DFT results

r2SCAN predicts that TiCrN2 (P-3m1, No. 164) (remark: doubtful: it includes the strain energy of another functional's geometry) has a ΔEf of -1.35 eV atom⁻¹. PET-OMat-S (machine-learned potential) predicts that In4Al2P3Sb3 (Cm, No. 8) has a ΔEf of -0.16 eV atom⁻¹. PBEsol predicts that TiSiC2 (P3m1, No. 156) (P3m1 ordered phase, 25% dissimilar pairs) (remark: doubtful: it includes the strain energy of another functional's geometry) has a ΔEf of -0.13 eV atom⁻¹. r2SCAN predicts that ordered SnSe0.2Te0.8 (I4/mmm, No. 139) has a ΔEf of -0.28 eV atom⁻¹. SevenNet-0+D3(BJ) (machine-learned potential) predicts that ordered Ba0.8Ca0.2O (I4/mmm, No. 139) has a ΔEf of -2.70 eV atom⁻¹. PBEsol gives NaTlCl3 (Fm-3m) a ΔEf of -1.05 eV atom⁻¹. r2SCAN gives Li5ZrNAs2 (P4/mmm, No. 123) (remark: doubtful: it includes the strain energy of another functional's geometry) a ΔEf of -0.89 eV atom⁻¹. PBEsol predicts that ordered Sn0.125Ge0.875 (Pmm2, No. 25) has a ΔEf of 0.02 eV atom⁻¹.